Simulation summary

With DFT (r2SCAN), we obtain for a Zn atom (bonded to 5 O and 1 H; to 6 O without the defect; 1.98 Å from the defect) at interstitial H (charge -1; as H on metal; nearest metals In at 1.8 Å, Zn at 2.0 Å, Ga at 2.7 Å, In at 2.8 Å and Zn at 2.9 Å) in amorphous phase of In-Ga-Zn-O with 3:1:2 cation stoichiometry (remark: not checked against measurements; a learned potential made the glass; usually not the lowest form at this charge; includes a lasting rearrangement of the glass; without the cell's charged background, about 0.2 eV higher per unit of positive charge; with the core hole its sign may differ) a Zn 1s binding energy shift in the initial-state approximation, relative to the Zn mean in the pristine film of 0.16 eV and an initial-state Zn 1s core-level binding energy shift relative to the same atom in the defect-free structure of 0.09 eV.
Calculations on an ordered monolayer of C6H6O (R-OH → RO* + H*, R = phenyl, H* on a surface anion) on clean hexagonal La2O3(0001) (3.74 molecules/nm², 2 per cell) with BEEF-vdW on rev-vdW-DF2 geometries (remark: not checked against measurements; includes a rearrangement of the surface) yield a grafting energy per molecule from the vapour onto the ungrafted surface (favourable when negative) of -1.44 eV.